Computed values

Crystal	Symmetry	Case	experiment	Theory	Calculated band gap [eV]
RbGeTe2	I4/mcm	in the unit cell of RbSnTe2	-	LAK	0.00
wurtzite ZnO	P63mc	-	band gap = 3.4 eV (0 K)	LDA (VWN)	0.73